Formula; Symmetry; System; Method; Remark; Result
MgCd4Te5; R3m, #160; cadmium-on-tellurium antisite defect, 3a (0, 0, 0.75); r2SCAN+rVV10 with HSE06 band edges; further charges may be stable; "(2+/0) charge transition level above the VBM 0.83 eV; (2+/0) charge transition level below the CBM 0.95 eV; (0/−) charge transition level above the VBM 1.64 eV; (0/−) charge transition level below the CBM 0.14 eV"
Sm2OS2(001) slab; P2_1/c, #14; top layer S, then S and O; DFT-r2SCAN; 4f levels left out; calculated forbidden gap width at the crystal surface 2.77 eV